Calculated properties

Q: What does r²SCAN give for Mg on Ga's site with added H near the interface of Al2O3 on GaN(0001) (0.6 Å into the GaN from interface 1, the Ga face, (0001), of GaN against Al2O3) (remark: one site in one model; not checked against measurements)?
A: The binding energy (positive if bound) relative to interstitial H 5.1 Å into the GaN (Fermi level at the VBM of GaN) is 1.51 eV, the binding energy (positive if bound) relative to interstitial H 5.1 Å into the GaN (Fermi level at mid-gap of GaN) is 1.51 eV and the binding energy (positive if bound) relative to interstitial H 5.1 Å into the GaN (Fermi level at the CBM of GaN) is 1.29 eV.